DFT results

At the r²SCAN+rVV10 level, As1 La4 O2 (space group R$\bar{3}$m) shows a magnetic moment of 0.00 μB/atom.